Simulation summary

| Compound | Symmetry | Case | Method | Metastable transition level above valence band (0/-1) [eV] | Metastable transition level below conduction band (0/-1) [eV] | Metastable transition level above valence band (-1/-2) [eV] | Metastable transition level below conduction band (-1/-2) [eV] |
|---|---|---|---|---|---|---|---|
| o-hafnium oxide | Pca21, no. 29 | Sr_Hf center | HSE06 | 1.29 | 4.79 | 1.08 | 5.01 |